DFT results

CrGeSbO6 in P4_2nm; r2SCAN+U; modulus of rigidity 128 GPa; Young's modulus E 324 GPa
Ba3SiO5 in I4/mcm; r2SCAN0; heat of formation -3.2 eV atom⁻¹
Sn2Te5 in C2/m; r²SCAN; mean atomic volume 32 Å^3/atom
ordered Mg0.75Zn0.25Se in Pmn2_1; r2SCAN+rVV10; magnetization M 0.0 μB/atom
Pd8Ag in I4/mmm; r²SCAN (remark: the magnetic order is undecided); magnetization M 0.2 μB/atom
fct CoPt; r2SCAN+rVV10; modulus of rigidity 106 GPa; Young's modulus E 278 GPa; vs measured: CoPt (phase not stated): Young's modulus 196.13 GPa (tempered after quenching, partly ordered)
HgSn7(SCN)8F8 in Cm; HSE06+D3; heat of formation -0.5 eV atom⁻¹
Zr2MoN2 in P4/nmm, (001) surface; r²SCAN; vacuum work function 1.5 eV
PuPS4 in P-1; r2SCAN+rVV10; ρ_calc 4.62 g/cm3; formation energy with respect to competing phases 5 meV per atom; atomisation energy per atom 4.35 eV atom⁻¹
BaHfN2 in P4/nmm; r2SCANh; mean atomic volume 18 Å^3/atom
CdSb2 in I4_122; r2SCAN+rVV10; ρ_calc 6.27 g/cm3; formation energy with respect to competing phases 20 meV per atom; atomisation energy per atom 2.34 eV atom⁻¹
BiGaO3 in Pcca; r²SCAN; ρ_calc 7.79 g/cm3; formation energy with respect to competing phases 16 meV per atom; atomisation energy per atom 4.41 eV atom⁻¹
NiRhSb6 in C2/m; GGA-PBEsol; mean atomic volume 24 Å^3/atom
La3Mn4Sn4(011) in Immm; r²SCAN (remark: on (011), with the saddle 0.41 eV below the gas); ΔE‡_diss from H2O(g) (r²SCAN) 0.00 eV
NdZn3V4O12 in Im-3, neutral oxygen-site vacancy, O-rich; r²SCAN; E_form 4.5 eV
SrCu2Ga in R-3m; GGA-PBEsol; heat of formation -0.2 eV atom⁻¹
ZrNbAl6 in P4/mmm, ion: H, by: interstitial, directions: 1; a learned potential (on structures that it relaxed and DFT didn't); MLFF-predicted migration energy Em of H_i along the easiest route 0.31 eV
2H-AuAlO2 in P63/mmc; r2SCAN, averaged at 300 K, over all directions; direction-averaged hole mass 0.98 m0
Sc3RuC4(112) in Immm; r2SCAN+rVV10; E_surf 2.0 J/m²
lanthanum orthoferrite (LaFeO3), (100) surface; r²SCAN; E_vac − E_VBM 5.2 eV
La4Pt3Te(10-13) in P6_3/mmc; r2SCAN+rVV10; E_surf 1.1 J/m²
Sb3AsS6 in Pmc2_1; r2SCAN+D4; magnetization M 0.0 μB/atom
Ge2N3H in Cmc2_1; r2SCAN+rVV10; hole polaron level depth (ε_pol − E_VBM) 1.07 eV; STH binding energy 0.32 eV
HfTa5C4 in C2/m; r²SCAN; ρ_calc 14.31 g/cm3; formation energy with respect to competing phases 107 meV per atom; atomisation energy per atom 8.34 eV atom⁻¹; electronic density of states at the Fermi level N(EF) 0.27 per eV per atom
monoclinic AlNbO4; r²SCAN; mean atomic volume 12 Å^3/atom
Ca2LaSi4 in Immm; r²SCAN; magnetization M 0.0 μB/atom
beta-AgBiSe2, no spin; r2SCAN+rVV10; heat of formation -0.3 eV atom⁻¹; vs measured: AgBiSe2 (P-3m1): formation enthalpy -94.1 kJ/mol (298 K, EMF)
Y3Pd2Ag3 in Cmcm, no spin; r2SCAN+rVV10; mean atomic volume 22 Å^3/atom
SrMg2As2 in P-3m1; r2SCAN, without spin-orbit coupling, over all directions; conduction-band effective mass 0.39 m0
Ge5Te6 in R-3m; r²SCAN; heat of formation 0.0 eV atom⁻¹
Ag2Al2Se3S in C2; HSE; computed bandgap 2.5 eV
BaCu2In5 in Immm; r²SCAN; mean atomic volume 24 Å^3/atom